[optB88-vdW//rev-vdW-DF2] the reaction Si3H8* → SiH3SiHSiH3* + H* on Si-terminated tetragonal MoSi2(112) precovered with 16.9 Si per nm², 1.24 nm² cell (remark: not checked against measurements; the surface itself rearranges; the layer rearranges into a lower form than its reference; the layer has a lower arrangement that the search missed): reaction energy relative to isolated adsorbed species, without coadsorbate interactions = -1.37 eV
[r2SCAN] monoclinic ZrO2 in P21/c, interstitial Cu, in the lowest form on its migration path (remark: a rival form or path lies close; not checked against measurements): relaxation volume ΔV_rel of the +2 charge state, Fermi energy at the valence band edge = 6.8 Å^3, relaxation volume in charge state +2 with the Fermi level at the conduction band minimum = 7.0 Å^3